Computed values

Calculations on MnVF4 (P21/c, No. 14) with r2SCAN+U yield a m*_DOS (electrons) of 0.57 mₑ, an effective density of states at the conduction band edge at 300 K of 1.1e+19 cm^-3, a splitting between the lowest CB and the next like-spin CB of 1.22 eV, a hole DOS effective mass of 33 mₑ, an effective DOS N_v (T = 300 K) of 4.7e+21 cm^-3 and a valence-band separation E_v1 − E_v2 within the VBM spin channel of 0.04 eV.
Calculations on Nd2CuGe2O8 (Cm, No. 8) with r²SCAN yield a m*_DOS (electrons) of 14 mₑ, an effective density of states at the conduction band edge at 300 K of 1.3e+21 cm^-3, a splitting between the lowest CB and the next like-spin CB of 1.74 eV, an effective mass of holes of 12 mₑ, a hole DOS effective mass of 10 mₑ and an effective DOS N_v (T = 300 K) of 8.4e+20 cm^-3.
Calculations on K5CoO2Te (P4/mmm, No. 123) with r2SCAN+rVV10 yield a m*_DOS (electrons) of 1.4 mₑ, an effective density of states at the conduction band edge at 300 K of 4.1e+19 cm^-3, a splitting between the lowest CB and the next like-spin CB of 0.03 eV, an effective mass of holes of 24 mₑ, a hole DOS effective mass of 11 mₑ and an effective DOS N_v (T = 300 K) of 9.5e+20 cm^-3.
With r2SCAN+rVV10, we obtain for Ca2MgAs2 (Cmc21, No. 36) a m*_DOS (electrons) of 0.53 mₑ, an effective density of states at the conduction band edge at 300 K of 9.8e+18 cm^-3, an energy of the next conduction band above the lowest one of 0.92 eV, an effective mass of holes of 0.83 mₑ, a hole DOS effective mass of 1.3 mₑ and an effective DOS N_v (T = 300 K) of 3.8e+19 cm^-3.
Calculations on Tl2AlPu3O12 (C2/m, No. 12) with r²SCAN yield a m*_DOS (electrons) of 2.7 mₑ, an effective density of states at the conduction band edge at 300 K of 1.1e+20 cm^-3, a splitting between the lowest CB and the next like-spin CB of 0.06 eV, an energy of the opposite-spin conduction band minimum above the CBM of 0.22 eV, an effective mass of holes of 28 mₑ and a hole DOS effective mass of 16 mₑ.
With r²SCAN, we obtain for KVNiAs2 (I-4m2) a m*_DOS (electrons) of 3.2 mₑ, an effective density of states at the conduction band edge at 300 K of 1.5e+20 cm^-3, a splitting between the lowest CB and the next like-spin CB of 0.03 eV, an effective mass of holes of 1.6 mₑ, a hole DOS effective mass of 3.0 mₑ and an effective DOS N_v (T = 300 K) of 1.3e+20 cm^-3.
With r²SCAN, we obtain for KAg2(SeO3)2 (P-1, No. 2) a m*_DOS (electrons) of 12 mₑ, an effective density of states at the conduction band edge at 300 K of 1e+21 cm^-3, a splitting between the lowest CB and the next like-spin CB of 3.35 eV, an effective mass of holes of 2.6 mₑ, a hole DOS effective mass of 5.7 mₑ and an effective DOS N_v (T = 300 K) of 3.4e+20 cm^-3.
With r2SCAN+U, we obtain for Fe5(PO4)4 (P-1) a m*_DOS (electrons) of 19 mₑ, an effective density of states at the conduction band edge at 300 K of 2.2e+21 cm^-3, a splitting between the lowest CB and the next like-spin CB of 0.01 eV, a hole DOS effective mass of 30 mₑ, an effective DOS N_v (T = 300 K) of 4.2e+21 cm^-3 and a valence-band separation E_v1 − E_v2 within the VBM spin channel of 0.00 eV.
Calculations on (H3O)Ag(HSO4)2 (P21/c) with r2SCAN+rVV10 yield a m*_DOS (electrons) of 0.56 mₑ, an effective density of states at the conduction band edge at 300 K of 1e+19 cm^-3, an energy of the next conduction band above the lowest one of 0.65 eV, an effective mass of holes of 18 mₑ, a hole DOS effective mass of 16 mₑ and an effective DOS N_v (T = 300 K) of 1.6e+21 cm^-3.
Calculations on C5H10N2O6 (P21) with r2SCAN+rVV10 yield a m*_DOS (electrons) of 21 mₑ, an effective density of states at the conduction band edge at 300 K of 2.4e+21 cm^-3, an energy of the next conduction band above the lowest one of 0.00 eV, an effective mass of holes of 10 mₑ, a hole DOS effective mass of 9.6 mₑ and an effective DOS N_v (T = 300 K) of 7.4e+20 cm^-3.
Calculations on Rb2KPaSe4 (P2/m, No. 10) with r2SCAN+rVV10 yield a m*_DOS (electrons) of 18 mₑ, an effective density of states at the conduction band edge at 300 K of 1.9e+21 cm^-3, an energy of the next conduction band above the lowest one of 0.00 eV, an effective mass of holes of 1.3 mₑ, a hole DOS effective mass of 1.3 mₑ and an effective DOS N_v (T = 300 K) of 3.6e+19 cm^-3.
Calculations on Cs2NaGdCl6 double perovskite with r2SCAN+rVV10 yield a m*_DOS (electrons) of 27 mₑ, an effective density of states at the conduction band edge at 300 K of 3.5e+21 cm^-3, a splitting between the lowest CB and the next like-spin CB of 0.06 eV, an energy of the opposite-spin conduction band minimum above the CBM of 0.98 eV, an effective mass of holes of 2.5 mₑ and a hole DOS effective mass of 8.8 mₑ.
With r²SCAN, we obtain for SmYNCl3 (C2/m, No. 12) a m*_DOS (electrons) of 1.8 mₑ, an effective density of states at the conduction band edge at 300 K of 6.1e+19 cm^-3, an energy of the next conduction band above the lowest one of 1.36 eV, an effective mass of holes of 2.3 mₑ, a hole DOS effective mass of 7.5 mₑ and an effective DOS N_v (T = 300 K) of 5.2e+20 cm^-3.
With r²SCAN, we obtain for LiScTeS4 (Imma, No. 74) a m*_DOS (electrons) of 0.60 mₑ, an effective density of states at the conduction band edge at 300 K of 1.2e+19 cm^-3, an energy of the next conduction band above the lowest one of 0.82 eV, an effective mass of holes of 0.46 mₑ, a hole DOS effective mass of 0.51 mₑ and an effective DOS N_v (T = 300 K) of 9.1e+18 cm^-3.
With r2SCAN+rVV10, we obtain for C14H8Cl2CuO4 (P21/c, No. 14) a m*_DOS (electrons) of 13 mₑ, an effective density of states at the conduction band edge at 300 K of 1.1e+21 cm^-3, a splitting between the lowest CB and the next like-spin CB of 0.46 eV, an effective mass of holes of 6.6 mₑ, a hole DOS effective mass of 4.3 mₑ and an effective DOS N_v (T = 300 K) of 2.3e+20 cm^-3.
Calculations on AlAsTe (Pca21) with r²SCAN yield a m*_DOS (electrons) of 0.77 mₑ, an effective density of states at the conduction band edge at 300 K of 1.7e+19 cm^-3, an energy of the next conduction band above the lowest one of 0.00 eV, an effective mass of holes of 0.35 mₑ, a hole DOS effective mass of 0.97 mₑ and an effective DOS N_v (T = 300 K) of 2.4e+19 cm^-3.
With r²SCAN, we obtain for Rb3WH7 (Fmm2) a m*_DOS (electrons) of 2.6 mₑ, an effective density of states at the conduction band edge at 300 K of 1.1e+20 cm^-3, a splitting between the lowest CB and the next like-spin CB of 0.30 eV, an effective mass of holes of 16 mₑ, a hole DOS effective mass of 16 mₑ and an effective DOS N_v (T = 300 K) of 1.7e+21 cm^-3.
Calculations on Ba2LaSbO6 (Fm-3m, No. 225) with r²SCAN yield a m*_DOS (electrons) of 1.0 mₑ, an effective density of states at the conduction band edge at 300 K of 2.7e+19 cm^-3, an energy of the next conduction band above the lowest one of 0.00 eV, an effective mass of holes of 2.5 mₑ, a hole DOS effective mass of 8.4 mₑ and an effective DOS N_v (T = 300 K) of 6.1e+20 cm^-3.
With r²SCAN, we obtain for Dy3ReO7 (C2221, No. 20) a m*_DOS (electrons) of 5.4 mₑ, an effective density of states at the conduction band edge at 300 K of 3.1e+20 cm^-3, a splitting between the lowest CB and the next like-spin CB of 0.63 eV, an effective mass of holes of 3.1 mₑ, a hole DOS effective mass of 3.4 mₑ and an effective DOS N_v (T = 300 K) of 1.6e+20 cm^-3.
With r²SCAN, we obtain for beta-K3AlF6 (I4/m) a m*_DOS (electrons) of 0.56 mₑ, an effective density of states at the conduction band edge at 300 K of 1.1e+19 cm^-3, an energy of the next conduction band above the lowest one of 1.66 eV, a hole DOS effective mass of 35 mₑ, an effective DOS N_v (T = 300 K) of 5.1e+21 cm^-3 and a splitting of the top two valence bands of 0.00 eV.
Calculations on C5H8N6OS2 (P-1, No. 2) with r2SCAN+rVV10 yield a m*_DOS (electrons) of 6.5 mₑ, an effective density of states at the conduction band edge at 300 K of 4.2e+20 cm^-3, an energy of the next conduction band above the lowest one of 0.08 eV, an effective mass of holes of 16 mₑ, a hole DOS effective mass of 11 mₑ and an effective DOS N_v (T = 300 K) of 9.4e+20 cm^-3.
With r²SCAN, we obtain for LiAgP2 (Cc) a m*_DOS (electrons) of 0.96 mₑ, an effective density of states at the conduction band edge at 300 K of 2.4e+19 cm^-3, an energy of the next conduction band above the lowest one of 0.96 eV, an effective mass of holes of 0.66 mₑ, a hole DOS effective mass of 1.6 mₑ and an effective DOS N_v (T = 300 K) of 5e+19 cm^-3.
With r2SCAN+rVV10, we obtain for C12H10ClIN2 (P-1, No. 2) a m*_DOS (electrons) of 8.1 mₑ, an effective density of states at the conduction band edge at 300 K of 5.8e+20 cm^-3, an energy of the next conduction band above the lowest one of 0.08 eV, a hole DOS effective mass of 17 mₑ, an effective DOS N_v (T = 300 K) of 1.8e+21 cm^-3 and a splitting of the top two valence bands of 0.06 eV.
With r2SCAN+rVV10, we obtain for ordered NaGa0.5Al0.5Te2 (I-4, No. 82) a m*_DOS (electrons) of 1.1 mₑ, an effective density of states at the conduction band edge at 300 K of 2.7e+19 cm^-3, an energy of the next conduction band above the lowest one of 0.91 eV, an effective mass of holes of 0.58 mₑ, a hole DOS effective mass of 0.59 mₑ and an effective DOS N_v (T = 300 K) of 1.1e+19 cm^-3.
Calculations on Ca2MgI6 (P-31m, No. 162) with r2SCAN+rVV10 yield a m*_DOS (electrons) of 1.4 mₑ, an effective density of states at the conduction band edge at 300 K of 4.1e+19 cm^-3, an energy of the next conduction band above the lowest one of 0.48 eV, an effective mass of holes of 0.93 mₑ, a hole DOS effective mass of 1.4 mₑ and an effective DOS N_v (T = 300 K) of 4e+19 cm^-3.
Calculations on C (Fd-3m) with r²SCAN yield a m*_DOS (electrons) of 1.6 mₑ, an effective density of states at the conduction band edge at 300 K of 5.2e+19 cm^-3, an energy of the next conduction band above the lowest one of 1.86 eV, an effective mass of holes of 0.42 mₑ, a hole DOS effective mass of 1.3 mₑ and an effective DOS N_v (T = 300 K) of 3.5e+19 cm^-3. Measurements on it find a hole mass of 1.1 m_e (diamond, single crystal, 1e+16 carriers per cm³, 300 K, type IIb, p-type, optical).
Calculations on Sr2AlRuO6 (Fm-3m) with r²SCAN yield a m*_DOS (electrons) of 1.9 mₑ, an effective density of states at the conduction band edge at 300 K of 6.7e+19 cm^-3, a splitting between the lowest CB and the next like-spin CB of 0.57 eV, an effective mass of holes of 1.9 mₑ, a hole DOS effective mass of 3.0 mₑ and an effective DOS N_v (T = 300 K) of 1.3e+20 cm^-3.
Calculations on Co3B7O13Br (F222) with r2SCAN+U yield a m*_DOS (electrons) of 25 mₑ, an effective density of states at the conduction band edge at 300 K of 3.1e+21 cm^-3, a splitting between the lowest CB and the next like-spin CB of 0.01 eV, an effective mass of holes of 9.6 mₑ, a hole DOS effective mass of 8.8 mₑ and an effective DOS N_v (T = 300 K) of 6.6e+20 cm^-3.
Calculations on Mn2Cr3O12 (P21/c) with r2SCAN+U yield a m*_DOS (electrons) of 11 mₑ, an effective density of states at the conduction band edge at 300 K of 9.2e+20 cm^-3, a splitting between the lowest CB and the next like-spin CB of 0.00 eV, an effective mass of holes of 34 mₑ, a hole DOS effective mass of 12 mₑ and an effective DOS N_v (T = 300 K) of 1e+21 cm^-3.
Calculations on CsRbTiS3 (C2/m, No. 12) with r2SCAN+rVV10 yield a m*_DOS (electrons) of 7.4 mₑ, an effective density of states at the conduction band edge at 300 K of 5.1e+20 cm^-3, an energy of the next conduction band above the lowest one of 0.80 eV, an effective mass of holes of 7.8 mₑ, a hole DOS effective mass of 9.8 mₑ and an effective DOS N_v (T = 300 K) of 7.6e+20 cm^-3.
Calculations on Rb2NaTiBr6 (C2/m, No. 12) with r2SCAN+U+rVV10 yield a m*_DOS (electrons) of 2.7 mₑ, an effective density of states at the conduction band edge at 300 K of 1.1e+20 cm^-3, a splitting between the lowest CB and the next like-spin CB of 0.03 eV, an energy of the opposite-spin conduction band minimum above the CBM of 0.70 eV, an effective mass of holes of 4.0 mₑ and a hole DOS effective mass of 2.4 mₑ.
Calculations on Na2FeCl2F4 (C2/m, No. 12) with r2SCAN+U yield a m*_DOS (electrons) of 20 mₑ, an effective density of states at the conduction band edge at 300 K of 2.3e+21 cm^-3, a splitting between the lowest CB and the next like-spin CB of 1.40 eV, an effective mass of holes of 8.2 mₑ, a hole DOS effective mass of 12 mₑ and an effective DOS N_v (T = 300 K) of 1e+21 cm^-3.